At the harmonic transition-state theory on r²SCAN+rVV10//rev-vdW-DF2 level, cyclo[C(C)CCCCHCH]_ad → CC(C)CHCHCC_ad on the (10-15) surface of Ru (remark: the same calculation in rev-vdW-DF2 missed its lab check on barriers) shows a log10(k_f/s⁻¹) at 200 °C of 4.3, a log10(k_f/s⁻¹) at 300 °C of 5.9, a log10(k_f/s⁻¹) at 400 °C of 7.0 and a log10 of the reverse rate coefficient in s⁻¹ at 300 °C of -3.3.

At the harmonic transition-state theory on rev-vdW-DF2 level, cyclo[CCCCH(O)CHCH]_ad → CCHCHCH(O)CC_ad on the (321) surface of Mo (remark: this method missed its lab check on barriers; the barrier may be too low, as DFT didn't follow the whole path) shows a log10(k_f/s⁻¹) at 200 °C of 6.3, a log10(k_f/s⁻¹) at 300 °C of 7.5, a log10(k_f/s⁻¹) at 400 °C of 8.3 and a log10 of the reverse rate coefficient in s⁻¹ at 300 °C of 2.6.